Computed values

(0001) face of alpha-quartz SiO2 bearing 9.7 geminal silanols per square nanometer, etch step (*O)2SiF2 + PF5(g) → (*O)SiF3 + *OPF4 (PF5 breaking the Si-O back bond), lateral cell size: 1.44 nm² by RPBE//r²SCAN+rVV10 (remark: r2SCAN+rVV10 missed its lab check on barriers) => forward barrier from the adsorbed state 4.31 eV, ETS (relative to separated reactants) 4.40 eV, backward activation energy Ea,b 0.67 eV, effective activation energy Ea,eff (greatest rise from any state to any later state) 4.40 eV
chlorine-passivated silicon (111) surface, reaction SiH4(g) + Cl* → H* + SiH3Cl(g) (exchange with a surface group; the two bonds swap partners) at a surface Si atom, 1.15 nm² simulation cell by r²SCAN+rVV10 (remark: not checked against measurements) => Ea (relative to the adsorbed state) 2.08 eV, TS energy vs. separated reactants 1.94 eV, barrier for the back reaction of the adsorbed products 2.20 eV, overall kinetic barrier for reaction and desorption (largest cumulative climb between any state and a later one) 2.08 eV